Relaxed structures from a DFT study of these cases:
- Fe on Ga's site with added H near the interface of Al2O3 on GaN(0001)
- Fe on Ga's site near the interface of Al2O3 on GaN(0001)

They can include metastable forms and reference structures, such as a clean host or a free molecule. Learned potentials proposed many of the starting structures, and made any amorphous part.

A periodic cell (Al52FeGa74H5N75O79, charge +3, net moment 3 μB), relaxed in r2SCAN:
286
Lattice="11.4785 0 0 -0.4415 11.47 0 -0.3313 -0.3754 23.6772" pbc="T T T"
N 7.858 5.505 0.045
N 8.73 2.473 0.098
N 2.526 4.015 0.059
N 10.948 4.799 0.107
N 6.958 8.555 0.15
N 0.793 10.095 0.056
N 6.528 0.176 0.217
N 0.331 1.692 0.204
N 4.748 6.268 0.171
N 1.688 7.063 0.241
N 3.907 9.364 0.179
N 10.041 7.835 0.288
N 9.152 10.899 0.302
Ga 5.154 1.493 0.653
Ga 2.167 2.208 0.659
Ga 10.461 3.031 0.732
Ga 7.345 3.751 0.661
Ga 4.305 4.476 0.735
Ga 2.557 10.634 0.71
Ga 8.28 0.752 0.814
Ga 1.221 5.246 0.777
Ga 9.572 6.011 0.79
Ga 6.55 6.755 0.764
Ga 3.48 7.578 0.804
Ga 0.34 8.348 0.801
Ga 5.666 9.833 0.808
Ga 10.963 11.341 0.794
Ga 8.676 9.076 0.858
N 2.131 2.221 2.643
N 8.261 0.718 2.749
N 5.182 1.452 2.658
N 10.486 3.003 2.693
N 7.395 3.74 2.674
N 4.309 4.497 2.708
N 1.228 5.267 2.736
N 6.529 6.789 2.732
N 0.357 8.313 2.75
N 2.566 10.631 2.69
N 9.613 6.028 2.755
N 3.437 7.566 2.754
N 8.716 9.072 2.79
N 5.656 9.861 2.757
N 10.948 11.385 2.804
Ga 3.436 0.95 3.318
Ga 0.37 1.782 3.261
Ga 5.643 3.223 3.321
Ga 2.558 3.99 3.348
Ga 4.767 6.274 3.348
Ga 0.848 10.07 3.307
Ga 9.094 10.871 3.295
Ga 6.494 0.195 3.354
Ga 8.723 2.499 3.354
Ga 10.942 4.767 3.378
Ga 7.844 5.505 3.354
Ga 1.68 7.037 3.385
Ga 10.064 7.805 3.38
Ga 6.95 8.562 3.396
Ga 3.886 9.354 3.354
Ga 11.355 -0.062 5.326
N 6.518 0.187 5.311
N 3.419 0.945 5.293
N 0.356 1.747 5.261
N 8.748 2.474 5.318
N 5.648 3.228 5.29
N 2.541 3.99 5.315
N 10.947 4.755 5.341
N 7.86 5.523 5.314
N 4.764 6.293 5.308
N 6.973 8.59 5.346
N 3.868 9.358 5.319
N 0.8 10.103 5.302
N 9.129 10.872 5.286
N 1.663 7.055 5.354
N 10.082 7.823 5.354
Ga 5.188 1.455 5.937
Ga 7.41 3.745 5.949
Ga 4.32 4.503 5.921
Ga 6.535 6.795 5.948
Ga 3.442 7.564 5.948
Ga 5.64 9.874 5.948
Ga 2.559 10.642 5.93
Ga 8.278 0.701 5.955
Ga 2.112 2.215 5.968
Ga 10.501 2.979 5.982
Ga 1.227 5.264 5.989
Ga 9.618 6.029 5.969
Ga 0.357 8.338 5.985
Ga 8.745 9.085 5.972
H -0.139 11.344 7.257
N 8.318 0.662 7.907
N 5.171 1.434 7.886
N 2.096 2.201 7.932
N 10.533 2.95 7.945
N 7.429 3.734 7.899
N 4.326 4.506 7.865
N 9.63 6.037 7.921
N 6.559 6.813 7.892
N 3.441 7.559 7.898
N 8.789 9.099 7.922
N 5.634 9.879 7.897
N 2.49 10.598 7.901
N 1.224 5.26 7.962
N 0.404 8.356 8.006
N 0.017 -0.103 8.233
Ga 5.646 3.228 8.506
Ga 4.794 6.287 8.497
Ga 6.986 8.608 8.525
Ga 3.888 9.329 8.542
Ga 6.52 0.197 8.557
Ga 3.423 0.948 8.593
Ga 8.748 2.45 8.559
Ga 2.594 3.983 8.555
Ga 10.912 4.755 8.603
Ga 7.855 5.524 8.57
Ga 1.724 7.019 8.616
Ga 10.06 7.79 8.631
Ga 9.171 10.864 8.621
Ga 0.378 1.758 8.726
Fe 0.9 10.019 8.74
N 5.636 3.242 10.422
N 4.792 6.313 10.412
N 6.996 8.664 10.447
N 6.494 0.242 10.491
N 3.395 0.907 10.531
N 8.75 2.441 10.487
N 2.613 3.96 10.507
N 7.819 5.526 10.523
N 3.857 9.362 10.468
N 9.214 10.88 10.546
N 10.881 4.738 10.566
N 1.708 7.009 10.579
N 10.065 7.741 10.56
N 0.774 9.948 10.583
N 0.353 1.645 10.679
Ga 1.233 5.19 11.035
Ga 7.394 3.712 11.06
Ga 4.391 4.549 11.084
Ga 6.518 6.863 11.093
Ga 3.503 7.574 11.108
Ga 8.767 9.103 11.134
Ga 5.643 9.921 11.078
Ga 8.268 0.673 11.207
Ga 5.16 1.512 11.169
Ga 2.145 2.209 11.248
Ga 10.466 2.937 11.196
Ga 2.585 10.602 11.232
Ga -0.102 -0.177 11.343
Ga 9.529 6.002 11.312
Ga 0.323 8.158 11.322
H 8.298 0.575 12.733
O 6.595 7.406 12.839
O 4.796 1.912 12.932
O 7.32 3.349 12.867
O 4.796 4.772 12.913
O 1.107 5.017 12.853
O 3.9 7.516 12.892
O 9.09 8.953 12.94
O 5.315 10.025 12.874
O 1.845 2.445 13.06
O 10.393 3.005 13.105
O 9.042 6.126 13.148
O -0.225 10.692 13.082
O 2.544 10.813 13.076
O 0.234 7.822 13.185
Al 8.146 7.669 13.698
Al 5.609 3.287 13.753
Al 0.512 3.588 13.826
Al 5.302 8.415 13.826
Al 8.714 2.91 13.919
Al 4.066 6.071 13.917
Al 0.866 6.36 13.978
Al 4.152 10.943 13.963
Al 10.57 9.179 14.124
Al 1.141 11.116 14.339
Al 2.852 2.379 14.541
O 8.67 1.327 14.752
O -0.265 5.213 14.847
O 2.47 6.176 14.753
Al 9.361 5.738 14.939
O 6.97 8.643 14.858
O 5.564 0.492 15.02
O 4.138 3.57 14.985
O 4.258 9.453 14.975
O 5.096 6.878 15.067
O 9.653 7.632 15.107
O 3.086 0.695 15.175
O 0.437 0.764 15.206
O 6.683 2.982 15.215
O 8.981 4.03 15.199
O 0.701 9.583 15.226
O 9.448 10.259 15.224
Al 10.158 0.516 15.399
O 1.385 3.124 15.366
Al 7.05 1.183 15.608
O 7.546 5.967 15.656
Al 7.962 9.661 15.954
Al 6.51 7.338 16.142
Al 7.46 4.241 16.288
Al 4.534 0.848 16.513
Al 2.47 6.519 16.491
O 7.272 11.116 16.581
Al 0.636 2.011 16.661
Al 4.332 3.963 16.716
Al -0.115 5.131 16.657
Al 4.094 9.188 16.668
O 10.334 1.518 16.836
O 0.759 6.627 16.795
O 2.637 8.229 16.845
Al 0.969 9.002 16.881
O 9.757 5.841 16.97
Al 9.605 7.622 17.043
O 7.964 8.29 17.09
O 6.163 1.468 17.218
O 3.804 2.363 17.26
O 5.909 4.538 17.344
O 3.202 5.206 17.408
O 5.34 8.077 17.36
O 10.748 8.914 17.436
O 0.081 3.627 17.524
O 3.997 10.773 17.477
O 8.496 3.845 17.779
Al 9.518 2.468 18.046
Al 7.139 0.381 18.098
O 1.529 1.417 18.136
O 1.544 9.833 18.459
Al 9.054 5.374 18.708
O 8.488 1.195 18.783
Al 3.266 2.312 18.945
O 9.683 7.223 19.013
Al 5.071 7.689 19.069
Al 10.278 9.339 19.108
Al 1.541 -0.032 19.191
Al 5.879 4.646 19.169
O 5.911 10.805 19.271
O -0.625 11.049 19.294
Al 0.31 3.487 19.389
O 2.141 3.683 19.392
Al 2.918 5.334 19.37
O 4.639 6.02 19.411
O 1.647 6.65 19.43
O 8.691 10.139 19.388
Al 4.101 10.659 19.374
O 10.556 2.221 19.492
O 10.689 4.967 19.488
O 3.745 8.821 19.453
O 3.392 0.602 19.609
O 4.802 3.275 19.649
Al 1.935 8.453 19.65
Al 9.871 0.52 19.692
O 7.514 5.219 19.701
Al -0.212 6.685 19.833
O 6.498 8.105 19.947
Al 7.118 9.697 19.876
O 0.098 8.521 20.09
O 1.578 -0.284 21.138
O 6.713 2.075 21.349
O 0.523 3.618 21.318
O 3.029 5.166 21.303
O 3.983 10.629 21.337
O 9.333 0.647 21.428
Al 5.225 2.945 21.511
O 5.794 4.769 21.542
O 2.027 8.642 21.48
O 3.41 2.294 21.557
O 8.944 3.867 21.576
Al 7.587 5.138 21.625
O 10.789 6.338 21.574
Al 3.165 0.464 21.65
O 8.016 6.921 21.732
O 7.242 9.764 21.652
Al 2.232 3.653 21.824
O 4.831 7.641 21.75
O 10.029 9.276 21.772
Al 0.469 9.594 21.756
Al 8.336 2.144 21.878
Al 10.596 4.533 21.881
Al 6.627 8.072 21.875
Al 4.473 5.9 21.975
Al 3.662 9.001 21.986
Al 9.621 7.536 22.133
Al 8.764 10.489 22.142
H 6.218 -0.23 22.871
H -0.03 1.276 22.859
H 1.361 6.712 22.897
N 3.092 0.518 23.641
N 5.259 2.87 23.654

A periodic cell (Al52FeGa74H5N75O79, charge +3, net moment 5 μB), relaxed in r2SCAN:
286
Lattice="11.4785 0 0 -0.4415 11.47 0 -0.3313 -0.3754 23.6772" pbc="T T T"
N 7.859 5.505 0.045
N 8.729 2.473 0.1
N 2.526 4.013 0.054
N 10.948 4.798 0.101
N 6.96 8.555 0.149
N 0.793 10.094 0.053
N 6.529 0.177 0.216
N 0.33 1.692 0.199
N 4.75 6.266 0.168
N 1.689 7.062 0.238
N 3.908 9.364 0.176
N 10.042 7.836 0.288
N 9.151 10.899 0.298
Ga 5.152 1.491 0.656
Ga 2.166 2.206 0.659
Ga 10.462 3.031 0.732
Ga 7.344 3.752 0.664
Ga 4.301 4.478 0.734
Ga 2.556 10.633 0.711
Ga 8.28 0.752 0.816
Ga 1.22 5.246 0.774
Ga 9.574 6.013 0.79
Ga 6.551 6.756 0.765
Ga 3.481 7.578 0.803
Ga 0.341 8.349 0.802
Ga 5.666 9.833 0.807
Ga 10.963 11.341 0.792
Ga 8.677 9.078 0.859
N 2.13 2.218 2.641
N 8.263 0.716 2.749
N 5.182 1.45 2.658
N 10.488 3.001 2.692
N 7.396 3.74 2.673
N 4.309 4.495 2.703
N 1.23 5.266 2.731
N 6.531 6.789 2.73
N 3.439 7.564 2.749
N 0.359 8.314 2.749
N 2.566 10.629 2.689
N 9.616 6.028 2.752
N 8.719 9.073 2.79
N 5.657 9.86 2.754
N 10.95 11.384 2.793
Ga 3.436 0.946 3.321
Ga 0.369 1.775 3.266
Ga 5.645 3.22 3.324
Ga 2.557 3.986 3.349
Ga 4.77 6.272 3.35
Ga 0.845 10.073 3.313
Ga 9.102 10.872 3.301
Ga 6.496 0.193 3.357
Ga 8.725 2.498 3.357
Ga 10.944 4.764 3.38
Ga 7.847 5.504 3.357
Ga 1.682 7.036 3.387
Ga 10.067 7.805 3.384
Ga 6.954 8.562 3.398
Ga 3.887 9.352 3.356
N 6.519 0.185 5.311
N 3.42 0.944 5.291
N 0.356 1.746 5.261
N 8.749 2.473 5.318
N 5.65 3.226 5.288
N 2.542 3.988 5.312
N 10.949 4.755 5.339
N 7.862 5.522 5.312
N 4.767 6.29 5.305
N 1.665 7.053 5.348
N 6.976 8.589 5.344
N 3.871 9.355 5.314
N 0.799 10.103 5.304
N 9.132 10.873 5.288
Ga 11.356 -0.062 5.361
N 10.085 7.822 5.353
Ga 5.188 1.453 5.94
Ga 4.321 4.503 5.924
Ga 3.443 7.562 5.949
Ga 2.563 10.638 5.933
Ga 8.278 0.7 5.96
Ga 2.113 2.213 5.971
Ga 10.502 2.98 5.986
Ga 7.411 3.745 5.952
Ga 1.229 5.264 5.992
Ga 9.62 6.031 5.972
Ga 6.536 6.795 5.951
Ga 0.361 8.334 5.992
Ga 8.747 9.084 5.976
Ga 5.641 9.871 5.951
H -0.108 11.31 7.276
N 8.317 0.663 7.908
N 5.169 1.432 7.886
N 2.096 2.2 7.931
N 10.531 2.953 7.945
N 7.428 3.734 7.899
N 4.326 4.505 7.864
N 9.631 6.039 7.921
N 6.56 6.813 7.891
N 3.443 7.557 7.897
N 8.79 9.1 7.923
N 5.637 9.878 7.897
N 2.497 10.596 7.894
N 1.226 5.256 7.961
N 0.406 8.348 7.999
N 0.015 -0.099 8.241
Ga 5.645 3.227 8.507
Ga 4.794 6.287 8.497
Ga 6.989 8.61 8.525
Ga 3.888 9.33 8.539
Ga 6.52 0.197 8.557
Ga 3.419 0.942 8.591
Ga 8.748 2.45 8.559
Ga 2.592 3.981 8.554
Ga 10.912 4.756 8.602
Ga 7.857 5.526 8.571
Ga 1.721 7.019 8.612
Ga 10.066 7.794 8.629
Ga 9.174 10.867 8.623
Ga 0.375 1.757 8.723
Fe 0.91 10.014 8.756
N 5.636 3.242 10.423
N 4.792 6.312 10.412
N 6.995 8.665 10.448
N 6.492 0.242 10.49
N 3.392 0.906 10.531
N 8.749 2.442 10.487
N 2.612 3.96 10.507
N 7.818 5.527 10.523
N 3.854 9.363 10.467
N 9.211 10.883 10.549
N 10.88 4.74 10.565
N 1.707 7.01 10.577
N 10.065 7.744 10.559
N 0.766 9.955 10.601
N 0.351 1.647 10.678
Ga 1.234 5.192 11.032
Ga 7.394 3.712 11.059
Ga 4.389 4.549 11.082
Ga 6.517 6.864 11.092
Ga 3.502 7.574 11.104
Ga 8.768 9.105 11.132
Ga 5.64 9.921 11.075
Ga 8.267 0.672 11.206
Ga 5.157 1.51 11.168
Ga 2.142 2.208 11.244
Ga 10.467 2.937 11.193
Ga 2.581 10.601 11.234
Ga -0.101 -0.179 11.346
Ga 9.53 6.005 11.308
Ga 0.323 8.161 11.321
H 8.289 0.584 12.734
O 6.593 7.405 12.84
O 4.796 1.91 12.934
O 7.321 3.351 12.868
O 4.796 4.772 12.911
O 1.107 5.018 12.851
O 3.9 7.517 12.89
O 9.088 8.957 12.941
O 5.315 10.025 12.872
O 1.844 2.445 13.058
O 10.395 3.007 13.105
O 9.041 6.128 13.147
O -0.233 10.7 13.095
O 2.543 10.815 13.08
O 0.231 7.825 13.186
Al 8.145 7.672 13.695
Al 5.61 3.288 13.75
Al 0.514 3.589 13.822
Al 5.301 8.417 13.823
Al 8.717 2.91 13.916
Al 4.066 6.072 13.914
Al 0.866 6.363 13.973
Al 4.153 10.945 13.959
Al 10.569 9.185 14.121
Al 1.139 11.116 14.342
Al 2.852 2.379 14.537
O 8.672 1.329 14.755
O -0.265 5.218 14.847
O 2.469 6.176 14.751
Al 9.361 5.74 14.934
O 6.969 8.644 14.859
O 5.565 0.491 15.02
O 4.137 3.57 14.983
O 4.257 9.454 14.973
O 5.093 6.878 15.069
O 9.65 7.632 15.109
O 3.088 0.698 15.178
O 0.442 0.763 15.22
O 6.68 2.983 15.216
O 8.98 4.033 15.198
O 0.702 9.581 15.228
O 9.449 10.261 15.231
Al 10.161 0.518 15.401
O 1.385 3.127 15.363
Al 7.05 1.185 15.606
O 7.546 5.969 15.66
Al 7.961 9.663 15.953
Al 6.508 7.339 16.14
Al 7.459 4.242 16.285
Al 4.533 0.849 16.509
Al 2.473 6.521 16.487
O 7.269 11.117 16.581
Al 0.637 2.017 16.662
Al 4.33 3.963 16.713
Al -0.111 5.138 16.654
Al 4.096 9.191 16.665
O 10.333 1.527 16.837
O 0.761 6.638 16.792
O 2.642 8.229 16.848
Al 0.968 8.991 16.879
O 9.76 5.843 16.976
Al 9.601 7.623 17.039
O 7.962 8.293 17.093
O 6.161 1.47 17.218
O 3.802 2.364 17.26
O 5.906 4.539 17.341
O 3.199 5.206 17.409
O 5.34 8.079 17.36
O 10.747 8.911 17.438
O 0.092 3.638 17.526
O 3.997 10.774 17.477
O 8.492 3.847 17.779
Al 9.509 2.467 18.047
Al 7.134 0.38 18.096
O 1.528 1.423 18.144
O 1.543 9.831 18.459
Al 9.054 5.376 18.708
O 8.482 1.193 18.785
Al 3.26 2.309 18.941
O 9.681 7.222 19.019
Al 5.07 7.689 19.067
Al 10.277 9.338 19.108
Al 1.54 -0.033 19.189
Al 5.878 4.646 19.163
O 5.91 10.804 19.271
O -0.626 11.05 19.292
Al 0.309 3.485 19.386
O 2.142 3.682 19.401
Al 2.916 5.335 19.368
O 4.638 6.019 19.412
O 1.643 6.65 19.43
O 8.692 10.14 19.392
Al 4.1 10.659 19.371
O 10.552 2.223 19.489
O 10.683 4.964 19.5
O 3.745 8.82 19.457
O 3.392 0.601 19.609
O 4.804 3.274 19.649
Al 1.934 8.453 19.649
Al 9.869 0.52 19.69
O 7.511 5.219 19.701
Al -0.215 6.685 19.835
O 6.497 8.103 19.946
Al 7.117 9.695 19.873
O 0.097 8.522 20.091
O 1.577 -0.285 21.138
O 0.521 3.611 21.318
O 3.028 5.168 21.303
O 3.983 10.63 21.337
O 9.331 0.649 21.428
O 6.708 2.069 21.358
Al 5.221 2.946 21.503
O 5.793 4.766 21.544
O 2.027 8.641 21.479
Al 3.165 0.463 21.648
O 3.412 2.293 21.558
O 8.939 3.865 21.576
Al 7.585 5.138 21.621
O 10.791 6.34 21.577
O 8.015 6.92 21.732
O 7.24 9.763 21.651
Al 2.231 3.651 21.816
O 4.832 7.641 21.751
O 10.028 9.276 21.772
Al 0.468 9.593 21.754
Al 8.335 2.143 21.878
Al 10.594 4.533 21.871
Al 6.627 8.071 21.873
Al 4.474 5.9 21.971
Al 3.662 9.001 21.982
Al 9.621 7.537 22.132
Al 8.762 10.489 22.138
H 6.217 -0.227 22.87
H -0.029 1.279 22.853
H 1.361 6.712 22.894
N 3.092 0.516 23.64
N 5.26 2.868 23.655

A periodic cell (Al52FeGa74H5N75O79, charge +1, net moment 1 μB), relaxed in r2SCAN:
286
Lattice="11.4785 0 0 -0.4415 11.47 0 -0.3313 -0.3754 23.6772" pbc="T T T"
N 7.866 5.505 0.037
N 0.799 10.094 0.037
N 8.745 2.465 0.109
N 2.528 4.015 0.071
N 10.956 4.792 0.126
N 6.971 8.558 0.147
N 6.548 0.181 0.221
N 0.339 1.694 0.187
N 4.753 6.27 0.165
N 1.686 7.069 0.248
N 3.91 9.37 0.184
N 10.05 7.838 0.293
N 9.161 10.896 0.284
Ga 5.169 1.493 0.655
Ga 2.161 2.205 0.687
Ga 7.359 3.746 0.666
Ga 4.315 4.473 0.741
Ga 2.552 10.635 0.732
Ga 8.306 0.74 0.845
Ga 10.479 3.016 0.766
Ga 1.228 5.25 0.796
Ga 9.579 6.011 0.801
Ga 6.56 6.756 0.765
Ga 3.485 7.577 0.806
Ga 0.346 8.364 0.828
Ga 5.678 9.836 0.809
Ga 10.972 11.344 0.791
Ga 8.69 9.09 0.881
N 5.201 1.455 2.648
N 2.114 2.217 2.662
N 10.509 2.98 2.722
N 7.406 3.739 2.671
N 4.311 4.497 2.708
N 1.232 5.275 2.744
N 6.536 6.794 2.728
N 3.441 7.566 2.746
N 5.665 9.865 2.747
N 2.553 10.634 2.703
N 10.962 11.382 2.741
N 8.298 0.701 2.776
N 9.62 6.025 2.757
N 0.361 8.341 2.77
N 8.733 9.097 2.809
Ga 3.446 0.96 3.307
Ga 0.361 1.706 3.348
Ga 5.649 3.227 3.319
Ga 4.768 6.279 3.346
Ga 3.888 9.359 3.337
Ga 6.515 0.194 3.352
Ga 8.733 2.494 3.364
Ga 2.553 3.988 3.351
Ga 10.948 4.757 3.383
Ga 7.846 5.507 3.354
Ga 1.679 7.054 3.386
Ga 10.067 7.811 3.387
Ga 6.963 8.573 3.392
Ga 0.808 10.122 3.384
Ga 9.185 10.891 3.389
N 6.527 0.189 5.307
N 3.444 0.973 5.264
N 0.355 1.693 5.321
N 8.748 2.476 5.327
N 5.654 3.241 5.284
N 2.54 3.997 5.318
N 10.948 4.751 5.345
N 7.856 5.525 5.31
N 4.761 6.297 5.306
N 1.666 7.057 5.348
N 6.976 8.588 5.338
N 3.896 9.351 5.287
N 0.814 10.121 5.347
N 10.078 7.817 5.351
N 9.195 10.882 5.35
Ga 8.294 0.689 5.949
Ga 5.204 1.468 5.928
Ga 7.414 3.747 5.945
Ga 4.319 4.507 5.916
Ga 6.532 6.798 5.942
Ga 3.441 7.576 5.936
Ga 5.652 9.875 5.941
Ga 2.604 10.656 5.871
Ga -0.073 -0.086 5.962
Ga 2.113 2.212 5.957
Ga 10.514 2.964 5.976
Ga 1.226 5.272 5.984
Ga 9.615 6.026 5.959
Ga 0.359 8.345 5.971
Ga 8.745 9.091 5.967
N 2.755 10.712 7.805
N 8.283 0.679 7.909
N 5.199 1.482 7.878
N 2.091 2.206 7.928
N 10.527 2.935 7.946
N 7.42 3.743 7.899
N 4.306 4.516 7.864
N 9.597 6.003 7.915
N 6.53 6.809 7.892
N 3.419 7.587 7.892
N 8.74 9.078 7.923
N 5.656 9.887 7.893
N -0.096 -0.126 7.953
N 1.206 5.289 7.964
N 0.312 8.341 7.965
H 1.812 10.431 8.088
Ga 6.5 0.213 8.55
Ga 8.735 2.456 8.546
Ga 5.641 3.253 8.501
Ga 2.564 3.995 8.538
Ga 4.759 6.3 8.486
Ga 6.96 8.605 8.518
Ga 3.914 9.349 8.53
Ga 3.462 0.997 8.574
Ga 0.362 1.669 8.646
Ga 10.902 4.742 8.586
Ga 7.826 5.523 8.561
Ga 1.688 7.076 8.597
Ga 9.997 7.75 8.605
Ga 9.108 10.87 8.596
Fe 0.155 9.926 8.877
N 5.614 3.253 10.429
N 4.761 6.323 10.408
N 6.964 8.667 10.449
N 6.462 0.254 10.497
N 3.381 0.923 10.518
N 8.726 2.45 10.482
N 2.586 3.973 10.497
N 7.792 5.53 10.523
N 3.835 9.375 10.461
N 9.177 10.886 10.544
N 0.328 1.621 10.631
N 10.862 4.739 10.559
N 1.678 7.033 10.571
N 10.034 7.735 10.557
N 0.757 9.985 10.608
Ga 1.212 5.208 11.012
Ga 7.374 3.716 11.053
Ga 4.364 4.559 11.072
Ga 6.49 6.868 11.08
Ga 3.477 7.592 11.094
Ga 8.74 9.102 11.116
Ga 5.614 9.929 11.069
Ga 8.24 0.68 11.194
Ga 5.126 1.524 11.173
Ga 2.112 2.21 11.199
Ga 10.458 2.927 11.153
Ga 2.53 10.61 11.18
Ga 9.506 5.998 11.296
Ga 0.294 8.177 11.315
Ga -0.134 -0.175 11.357
H 8.271 0.608 12.725
O 1.097 5.024 12.84
O 6.571 7.398 12.838
O 4.749 1.946 12.946
O 7.304 3.355 12.869
O 4.773 4.785 12.909
O 3.874 7.522 12.888
O 9.066 8.957 12.934
O 5.303 10.02 12.875
O 1.825 2.442 13.026
O 10.389 2.998 13.083
O 9.023 6.127 13.146
O -0.269 10.703 13.103
O 2.528 10.823 13.058
O 0.211 7.832 13.188
Al 5.597 3.309 13.749
Al 8.125 7.668 13.68
Al 0.51 3.58 13.798
Al 5.282 8.411 13.815
Al 8.715 2.906 13.896
Al 4.037 6.078 13.912
Al 0.844 6.361 13.963
Al 4.127 10.931 13.951
Al 10.55 9.185 14.111
Al 1.129 11.122 14.312
Al 2.867 2.381 14.487
O 8.661 1.329 14.749
O -0.283 5.217 14.839
O 2.441 6.188 14.756
Al 9.343 5.738 14.929
O 6.956 8.637 14.856
O 5.549 0.483 15.007
O 4.127 3.588 14.986
O 4.235 9.445 14.973
O 5.076 6.876 15.063
O 9.644 7.633 15.106
O 3.077 0.708 15.169
O 0.43 0.768 15.19
O 6.66 2.981 15.218
O 8.969 4.025 15.185
O 0.699 9.601 15.226
O 9.436 10.254 15.228
O 1.388 3.122 15.338
Al 10.152 0.51 15.382
Al 7.034 1.179 15.595
O 7.525 5.956 15.649
Al 7.951 9.651 15.951
Al 6.495 7.33 16.131
Al 7.453 4.231 16.287
Al 4.518 0.848 16.502
Al 2.439 6.51 16.499
Al 0.641 1.996 16.636
Al -0.144 5.105 16.648
O 7.255 11.107 16.568
Al 4.331 3.963 16.717
Al 4.075 9.179 16.666
O 10.332 1.49 16.829
O 0.743 6.573 16.841
O 2.606 8.227 16.843
Al 0.968 9.057 16.886
O 9.733 5.837 16.956
Al 9.608 7.621 17.037
O 7.959 8.279 17.085
O 6.155 1.458 17.209
O 3.807 2.364 17.268
O 5.911 4.531 17.356
O 3.211 5.213 17.406
O 5.328 8.071 17.352
O 10.752 8.917 17.435
O 0.05 3.593 17.501
O 3.985 10.77 17.466
O 8.5 3.834 17.769
Al 9.538 2.465 18.031
Al 7.14 0.379 18.088
O 1.517 1.4 18.116
O 1.548 9.849 18.463
Al 9.055 5.37 18.699
O 8.492 1.194 18.763
Al 3.293 2.321 18.961
O 9.688 7.227 19.001
Al 5.07 7.688 19.066
Al 10.272 9.326 19.118
Al 1.537 -0.022 19.197
Al 5.886 4.644 19.188
O 5.907 10.805 19.26
O -0.629 11.039 19.305
Al 0.313 3.485 19.379
O 2.14 3.682 19.36
O 10.707 4.973 19.437
Al 2.924 5.329 19.372
O 4.643 6.019 19.409
O 1.663 6.649 19.439
O 3.744 8.822 19.429
O 8.682 10.135 19.359
Al 4.095 10.661 19.369
O 10.562 2.216 19.489
O 3.393 0.607 19.601
Al 1.94 8.453 19.648
Al 9.866 0.517 19.684
O 4.807 3.274 19.659
O 7.528 5.215 19.7
Al -0.204 6.677 19.821
O 6.499 8.102 19.937
Al 7.115 9.695 19.868
O 0.108 8.511 20.079
O 1.581 -0.28 21.135
O 6.733 2.091 21.34
O 0.532 3.633 21.308
O 3.041 5.152 21.299
O 3.979 10.629 21.328
O 9.329 0.641 21.415
Al 5.239 2.945 21.544
O 5.803 4.777 21.527
O 2.037 8.648 21.47
O 3.406 2.294 21.55
O 8.962 3.865 21.578
Al 7.6 5.137 21.643
O 10.782 6.323 21.559
O 7.243 9.765 21.638
Al 3.164 0.465 21.671
O 8.023 6.925 21.724
O 4.832 7.647 21.741
O 10.028 9.269 21.744
Al 0.476 9.596 21.764
Al 8.348 2.141 21.896
Al 2.234 3.652 21.854
Al 10.607 4.525 21.92
Al 6.634 8.074 21.884
Al 4.478 5.902 21.98
Al 3.664 9.007 22.003
Al 9.629 7.532 22.143
Al 8.766 10.486 22.141
H -0.02 1.297 22.843
H 6.257 -0.222 22.876
H 1.349 6.72 22.905
N 3.096 0.52 23.648
N 5.265 2.874 23.644
